Computed values

AgPd2W(110) surface [P4/mmm, No. 123] (5.9 Å film) was studied in r²SCAN, where its specific surface energy equals 1.95 J m⁻².